| compound | symmetry | system | theory | electron work function [eV] | experiment |
|---|---|---|---|---|---|
| C12A7 electride (Al₇Ca₆O₁₆) | - | (110) surface plane, terminated by a half-occupied layer of O, with O beneath | r2SCAN | 3.63 | Al7Ca6O16 (I-43d): work function = 2.4 eV (crystalline C12A7 electride) |
| copper platinum oxide (Cu₂PtO₅) | C2/c | (001) surface plane, terminated by a half-occupied layer of O, with a half-occupied layer of Pt, a half-occupied layer of O and O beneath | r2SCAN | 6.58 | - |
| tungsten nickel phosphide (W₂NiP₃) | C2/m | (100) surface plane, P-terminated, with 2 Ni beneath | r2SCAN | 5.13 | - |
| Sr-Ti-Pt-Al compound SrTiPt₂Al | I-4m2 | (101) surface plane, terminated by a half-occupied layer of Sr, with Al beneath | r2SCAN | 2.80 | - |
| chromium vanadium sulfide (CrV₂S₄) | C2/m | (100) surface plane, S-terminated, with Cr beneath | r2SCAN | 6.79 | - |
| Ba-Ir-In compound BaIrIn₄ | Pmma | (001) surface plane, Ba-terminated, with 2 In beneath | r2SCAN | 2.73 | - |
| CsCl-type RhHo(100) surface | - | Ho-terminated, with Rh beneath | r2SCAN | 3.48 | - |
| AuNd₂P₂O(010) surface | C2/m | AuNd2P2O-terminated, with AuNd2P2O beneath | r2SCAN | 3.72 | - |
| molybdenum nickel phosphide (MoNiP₈) | P-31c | (10-11) surface plane, terminated by a half-occupied layer of P, with 3 P beneath | r2SCAN | 5.10 | - |
| AgNTe₂(001) surface | Cmmm | N-terminated, with Te beneath | r2SCAN+rVV10 | 5.08 | - |
| PtZn2Al6 | Immm | (100) surface, ending in PtZn2Al6 over PtZn2Al6 | r2SCAN | 4.50 | - |
| titanium tantalum carbide (TiTaC₂) | R-3m | (10-14) surface plane, TiTaC₂-terminated, with TiTaC₂ beneath | r2SCAN | 3.75 | - |
| Ca2NiRhSn4 | Amm2 | (010) surface, ending in Ca2NiRhSn4 over Ca2NiRhSn4 | r2SCAN | 3.99 | - |
| Ba₇AlB₆O₁₈(11-20) surface | R-3 | terminated by a half-occupied layer of O, with Ba beneath | r2SCAN | 4.36 | - |
| Sc-Cu-Sn compound ScCu₄Sn | F-43m | (111) surface plane, terminated by 3 Cu, with Sc beneath | r2SCAN | 5.09 | - |
| Mn-Au compound Mn₂Au₅ | C2/m | (112) surface plane, Mn₂Au₅-terminated, with Mn₂Au₅ beneath | r2SCAN | 4.77 | - |
| Ba-Mg compound BaMg₂ | P6₃/mmc | (10-10) surface plane, Ba₂Mg-terminated, with 2 Mg beneath | r2SCAN | 2.34 | - |
| cerium palladium arsenide (CePdAs) | P6₃/mmc | (10-10) surface plane, PdAs-terminated, with 2 Ce beneath | r2SCAN | 4.07 | - |
| strontium magnesium rhenium oxide (Sr₂MgReO₆) | C2/m | (001) surface plane, O-terminated, with Sr beneath | r2SCAN | 2.91 | - |
| CuAl2-type NiZr₂(211) surface | - | Ni-terminated, with Zr beneath | r2SCAN | 3.91 | - |
| Fe-Pt compound FePt₅ | Cmmm | (001) surface plane, FePt₂-terminated, with 3 Pt beneath | r2SCAN | 5.25 | - |
| Nb6Co16Si7 | Fm-3m | (100) surface, ending in Nb4Si3 over 4 Co | r2SCAN | 4.05 | - |
| ScNi4Sn | F-43m | (111) surface, ending in 3 Ni over Sc | r2SCAN | 4.85 | - |
| titanium rhodium boride (Ti₂Rh₆B) | Fm-3m | (110) surface plane, terminated by 2 Rh, with Ti₂Rh₂B beneath | r2SCAN | 4.15 | - |
| La-Mg-Co-Cu compound La₂Mg₄CoCu | Amm2 | (001) surface plane, La-terminated, with La and 2 Mg beneath | r2SCAN | 2.72 | - |
| B(011) surface | Pnnm | B-terminated, with B, B and B beneath | r2SCAN | 4.04 | B (phase not stated): work function = 4.45 eV (relatively uncertain, thermionic emission) |
| scandium iridium silicide (Sc₅Ir₄Si₁₀) | P4/mbm | (210) surface plane, Si-terminated, with a half-occupied layer of Si, Si (out of ScSi), ScIr (out of ScIr₂), Si, Sc (out of ScSi), ScSi, a half-occupied layer of Si and Ir₂Si beneath | r2SCAN | 4.14 | - |
| copper tin oxide (Cu₂SnO₃) | Imm2 | (100) surface plane, Cu₂SnO₃-terminated, with Cu₂SnO₃ beneath | r2SCAN | 4.94 | - |
| Tm-Ir compound Tm₃Ir | Pnma | (001) surface plane, terminated by 2 Tm, with Tm beneath | r2SCAN | 2.79 | - |
| Sr-Au-Al compound SrAu₂Al₂ | P4/nmm | (001) surface plane, terminated by a half-occupied layer of Sr, with Au beneath | r2SCAN | 2.29 | - |
| orthorhombic MnP | Pnma | (001) surface, ending in P over Mn | r2SCAN | 5.18 | - |
| La3Ti2O7 | I4/mmm | (101) surface, ending in O over La, O and TiO | r2SCAN | 1.62 | - |